Formula, Symmetry, System, Theory, Remark, Result
glassy GeS2, -, "one CH4 molecule, at one cell's lowest site, centred 3.28 Å from the nearest atom of the undisturbed glass, closest contact H to S 2.98 Å", r2SCAN on r2SCAN+rVV10 geometries, not checked against measurements; a learned potential made the glass, "gas insertion energy E_ins (w.r.t. the free gas, negative for binding) -0.04 eV"
the aqueous oxidation of the Si-H bond of SiF3-H by H2O2 with F⁻, -, "3 further explicit waters, etchant at 1 mol/L, its parts already together, multistep oxidation", r2SCAN-D4/SMD//B3LYP-D4, this method missed its lab check, "overall free-energy barrier ΔG‡ (25 °C, largest climb from the reactants or any earlier minimum, even an off-pathway one) 56.2 kJ/mol; log₁₀(k_TST/s⁻¹) per bond (25 °C, [preassociated etchant] = 1 M) 2.9"
bare GaAs(110), -, "etch step (*As)(*Br)GaBr2 → the surface without it + GaBr3(g) (GaBr3 leaving; once the site has reacted with 3 Br2), 1.35 nm² cell", RPBE//r2SCAN+rVV10, not checked against measurements, reaction energy for infinitely separated products 0.00 eV
amorphous TiO2, -, "reaction Ti-O + CH3OH → Ti-OCH3 + H-O of one molecule with one Ti-O bond, at one 1.96 Å bond picked as typical, with the attacked Ti bonded to 6 O, and the leaving O to 3 Ti at angles of 99° and 102° to the bond", rev-vdW-DF2 on r2SCAN+rVV10 geometries, not checked against measurements; a learned potential made the glass; other bonds change too; the search is unsure in glasses with a metal, energy of the pre-reaction complex relative to the gas-phase molecule and the bare glass 0.21 eV
"Ag diffusion in the fcc Rh matrix, away from grain boundaries", -, -, PBEsol, the same calculation in r2SCAN missed its lab check, energy barrier for migration of the pair formed by Ag on a Rh site and a Rh vacancy 1.98 eV
"initially bare InP(110), after adsorbing 12.2 I per nm²", -, 1.47 nm² cell, r2SCAN+rVV10, "a lower structure may exist; a rebuilt layer, which a real surface needn't reach; this method missed its lab check on level shifts", "vacuum level shift relative to the unmodified surface, referenced to the electrostatic potential deep in the slab 0.88 eV"
amorphous indium zinc oxide with an atomic In:Zn ratio of 1:3, -, "O atom (bonded to 1 In and 2 Zn at 1.93 to 2.02 Å), defect-free, quenched sample 6", LAK on r2SCAN geometries, such values missed their lab check; a learned potential made the glass, C_Q (e²qQ/h) of ¹⁷O 2.11 MHz
"SiH3(NMe2) adsorbed on Pt(111), with a quarter layer of O in fcc hollows (2×2)", -, "coverage 0.94 per nm², reacted: split into SiC2H8N (on O and Pt) and OH (with O from the surface, unbound), 2 Si-H bonds opened and 1 N-H bond formed", vdW-DF2, not checked against measurements; other products may be lower, energy change on reactive adsorption of the gas-phase molecule (negative if exothermic) -4.20 eV
product-side complex of the gas-phase protolysis Ta(N(CH3)2)5 + HCOOH = Ta(N(CH3)2)4(HCOO) + HN(CH3)2, -, singlet, r2SCAN-D4//ωB97X-D3(BJ), not checked against measurements, relative enthalpy ΔH at 298 K (isolated reactants taken as zero) -140.6 kJ/mol
the reaction Ni(dmap)2* → Ni(dmap)* + dmap* on Ni/Si-terminated NiSi(111) precovered with 2.6 N(CH3)2 per nm², -, "1.54 nm² cell, dmap: 1-dimethylamino-2-propoxide", harmonic transition-state theory on r2SCAN+rVV10//rev-vdW-DF2, "the same calculation in rev-vdW-DF2 missed its lab check on clean surfaces' barriers; the layer rearranges into a higher form than its reference, and a lower one may exist; may be too fast, as any rise to the separated fragments isn't counted", log10 of the rate constant of the forward reaction in s⁻¹ at 200 °C 9.5; log10 of the rate constant of the forward reaction in s⁻¹ at 300 °C 10.0; log10 of the rate constant of the forward reaction in s⁻¹ at 400 °C 10.4
the second intermediate in the aqueous cleavage of the Si-O bond of SiF3-OAl(OH)2(H2O) (a cluster model of a silicate of Al) by water (helped by H3PO4), -, "3 further explicit waters, etchant at 1 mol/L, associative path; at this point: adduct", B3LYP-D4/C-PCM, -, Si–O distance to the leaving group 1.796 angstrom
NiSi2, Fm-3m, "Cr migration by the vacancy mechanism, on Ni's site, paired with a vacancy of Ni", r²SCAN, -, Bader charge on Cr at the saddle point 0.66 e; Cr magnetic moment at the saddle point 2.96 μB; relaxation volume ΔV_rel at the transition state 7.5 Å3; d_min(Cr-Si) at the TS 2.30 angstrom; d_min(Cr-Ni) at the TS 2.60 angstrom